Calculated properties

With r2SCAN+rVV10, we obtain for the reaction SiH3CH3(g) → SiH2CH3* + H* (dissociative adsorption) at the two atoms of one dimer (bare Si and bare Si) on bare silicon (001) wafer surface, 2×1 reconstructed (surface supercell of 2.36 nm²) a d(Si–Si) at the TS (bond formed) of 2.81 Å, a d(H–Si) at the TS (bond formed) of 1.58 Å, a TS bond length of the Si–H bond that is cleaved of 1.76 Å and a lower bound on the size of the imaginary frequency along the reaction coordinate at the TS of 169 1/cm.